Simulation summary

* AlP (space group F-43m) doped with 7.6×10²⁰ cm⁻³ Zn occupying 3.12% of the Al sublattice, ordered doping, neutral -43m-symmetry centers, lattice parameters constrained to those of the undoped r2SCAN crystal: r2SCAN (remark: not checked against measurements) average first-shell distance around zinc 2.375 angstrom, off-centre displacement of zinc 0.00 angstrom, average distance from the original host atom to its nearest neighbors before substitution 2.372 angstrom